With DFT-r2SCAN, we obtain for an O atom (bonded to 1 In and 2 Ga at 1.86 to 2.17 Å) in low-density non-crystalline InGaZnO4 (mass density 5.24 g/cm³) (sample 3, generated by quenching, no defect introduced) (remark: such values missed their lab check; a learned potential made the glass) an electric quadrupole coupling constant C_Q of the O-17 nucleus of 2.93 MHz and a η (EFG) of 0.42.